DFT results

HfZr₃Pt₄Al₂Bi₂ [C2] by DFT (PBEsol) => hole effective mass (harmonic mean over directions) 1.177 m_0, enthalpy of mixing ΔH_mix from the I4̄2d end members Zr₂Pt₂AlBi and Hf₂Pt₂AlBi -0.375 meV per atom
Nb₈SeS₃ [I4mm] by GFN1-xTB (tight binding) (remark: doubtful: it relaxed to a cell whose proportions differ from the given one's by over 8%) => computed VBM–CBM gap 0.00 eV
BaAuSbSe₃ (010) [P2₁/m], slab thickness = 4.1 Å by rev-vdW-DF2 => electron affinity χ 4.60 eV
HfIrSn [F-43m], (110) surface, 6.7 Å film by r2SCAN meta-GGA => N(E) within ~0.2 eV of E_F 0.986 states/eV per atom
K₂PbHfSe₄ [P2/m], neutral Hf vacancy (V_Hf), pure-element reservoirs, 32-atom supercell by SCAN+rVV10 (remark: doubtful: it includes the strain energy of another functional's geometry) => E_form 6.58 eV
In₅AlP₆ [R3] by PET-OMAD-S (machine-learned potential) => cell volume per atom 24.5 Å³ per atom
In₄AlP₂Sb₃ (100) [C2], slab thickness = 9.7 Å by r2SCAN meta-GGA => electron affinity χ 3.42 eV
NaAlSe₂ (001) [C2/m], slab thickness = 16.9 Å by TM => electron affinity χ 3.40 eV
Ru₂FeAl [P4/mmm], neutral Fe vacancy (V_Fe), pure-element reservoirs, 32-atom supercell by r2SCAN meta-GGA => E_form 2.90 eV
Y₃Rh₂NiIn₃ (101̄0) [P6̄2m], slab thickness = 6.4 Å by HISS (remark: doubtful: it includes the strain energy of another functional's geometry) => surface energy γ 1.42 J m-2
Pb₂Bi₂S₅ [P3̄m1], isolated sheet, 1L by LAK (remark: doubtful: it includes the strain energy of another functional's geometry) => E_f -0.52 eV/atom
HfZr₂NbN₄ (112̄0) [R3m], slab thickness = 7.9 Å by HSE03 => N(E) within ~0.2 eV of E_F 0.371 states/eV per atom
Rb₃KNa₂Bi₂ [P3m1], neutral Bi vacancy (V_Bi) (site 2 of 2), pure-element reservoirs, 32-atom supercell by PET-OMat-S (machine-learned potential) => E_form 2.06 eV
Y₃Ag₂Al (101̄0) [P3̄m1], slab thickness = 8.7 Å by r2SCAN meta-GGA => average nearest-neighbor distance 2.979 Å, extent of the slab's atomic coordinates along the surface normal 7.149 Å, minimum interatomic distance 2.870 Å
rock-salt InAs [Fm-3m], Mn substituting for In, 1 in 16 by rMS-RPBEl => N(E) within ~0.4 eV of E_F 0.506 states/eV per atom, spin polarisation near the Fermi level 4.23 %, largest local magnetic moment (spin contribution) 3.616 μ_B
MgZnO₂ (100) [P4̄m2], slab thickness = 4.9 Å by r2SCAN+D3(BJ)-ATM => electron affinity χ 3.24 eV